According to SevenNet-0 (machine-learned potential), TaSbO5 [I4mm] has a formation energy of -1.97 eV atom⁻¹.
According to MACE-MPA-0 (machine-learned potential), CsK2 [#194] has a volume per atom of 86.8 Å3/atom.
According to PET-MAD-S 1.6 (machine-learned potential), ordered Ge0.625Si0.375 [#156] has a lowest optical-branch frequency at the BZ center (negative for an imaginary mode) of 53.95 cm^-1.
According to PBEsol, Ba2SnTe4 [#139] has a volume per atom of 39.0 Å3/atom.
According to PBEsol, L10 PtNi [#123] (remark: without LO-TO splitting) has a highest-frequency Γ mode without LO–TO splitting of 258 cm^-1.
According to MS2, H12CuSnN2O6 [#2] (under biaxial strain of +3% in the (100) plane, other dimensions fixed) has a total magnetic moment per atom of 0.05 Bohr magnetons per atom.
At the PBEsol level, La2RuAlO6 [#123] (P = 6 GPa) shows a total magnetic moment per atom of 0.02 Bohr magnetons per atom.
According to r2SCAN, GeSi2C2Sn [#44] (+0.75% isotropic strain within the (010) plane) has a density of electronic states g(E) within roughly 0.2 eV on either side of the Fermi level of 0.236 states/eV per atom, an energy difference ΔE with respect to the unstrained lattice of 1.489 meV per atom and a mean biaxial stress (tension positive) of 2.069 GPa.
At the MEAM (force field) level, Pt2Al3 [#164] shows a volume per atom of 16.2 Å3/atom.
At the PBEsol level, a 2D sheet of CrPSe4 (biaxial in-plane strain ε = -2.4%) shows an E_vac − E_CBM of 4.98 eV.
At the HSE06 level, Mg2CrMoO8 [#38] (remark: doubtful: the run may have ended in a false, metastable or unconverged electronic or spin state) shows a calculated minimum direct band gap of 3.889 eV.
According to r2SCAN, YGa4AlN6 [#8] has an εs of 10.9.